Simulation summary

- amorphous ZrO2, interstitial C, mean over sites: HSE06 (remark: this method missed its lab check; a learned potential made the glass; often inside a band) unrelaxed charge transition level from E_VBM, +2 → +3 in the +2 geometry -0.03 eV, vertical transition level (+2 → +3), depth below the conduction band minimum 5.24 eV
- amorphous Si4O5N2, In on Si's site, mean over sites: HSE06 (remark: this method missed its lab check in oxides; a learned potential made the glass; HSE06 spreads holes too much in silica; only 1 of 6 sites gave a value) unrelaxed charge transition level from E_VBM, -1 → 0 in the -1 geometry 0.52 eV, vertical transition level (-1 → 0), depth below the conduction band minimum 5.18 eV